Simulation summary

Calculations on NaGaW$_{2}$O$_{8}$ (space group C2/c) with MPB, on r2SCAN with the gap of HSE06 yield a shortest wavelength at which a waveguide's dispersion is anomalous of 651 nm.